DFT results

[DFT-r2SCAN] BeAl2SiN4 (space group Pc): net magnetization = 0.00 μB per atom
[DFT-r2SCAN] Mo2Fe3Si (space group P63/mmc): net magnetization = 1.23 μB per atom
[DFT-r2SCAN] ScCoSi3 (space group Cmmm): net magnetization = 0.00 μB per atom
[DFT-r2SCAN] Fe3Zn4 (space group I4/mmm): net magnetization = 1.15 μB per atom